When tetragonal RuNiSi2 [P4/mmm, #123] is calculated with r²SCAN (remark: doubtful), the mean carrier speed at the Fermi energy is 5.145 10⁵ m/s.
We ran rev-vdW-DF2 on tetragonal ZnCuO2 [P4mm, #99] (at the lattice parameters of ZnSnO2) and found that its mean carrier speed at the Fermi energy is 4.932 10⁵ m/s.
We ran GGA-PBE on NaCl-type indium monotelluride (remark: doubtful) and found that its mean carrier speed at the Fermi energy is 9.168 10⁵ m/s.
When orthorhombic TaNbAsP [Imm2, #44] ((001) plane strained biaxially by +1.6%) is calculated with GGA-PBE (remark: doubtful), the mean carrier speed at the Fermi energy is 3.216 10⁵ m/s.
We ran LDA on tetragonal VMoN2 [P4/mmm, #123] (6 GPa) (remark: doubtful) and found that its mean carrier speed at the Fermi energy is 4.064 10⁵ m/s and its highest spin magnetic moment among all atomic sites is 0.000 μ_B.
When simple cubic antimony (1 GPa) is calculated with GGA-PBEsol, the mean carrier speed at the Fermi energy is 15.99 10⁵ m/s.
When orthorhombic Ga2CuSn [Pmm2, #25] is calculated with GGA-PBEsol (remark: doubtful), the mean carrier speed at the Fermi energy is 8.985 10⁵ m/s.
We ran SCAN on cubic TaCo2Ag [Fm-3m, #225] (at the lattice parameters of TaRu2Ag) and found that its mean carrier speed at the Fermi energy is 3.575 10⁵ m/s and its highest spin magnetic moment among all atomic sites is 1.827 μ_B.